Si substituting for Al at the Σ5 (210)[001] symmetric tilt grain boundary in CsCl-type RuAl, substituting for Al 0.2 Å from the boundary plane, one solute atom per 1.19 nm² by DFT-r2SCAN (remark: not checked against measurements) -> segregation energy E_seg (zero: solute substituting in bulk RuAl, negative: bound) -0.09 eV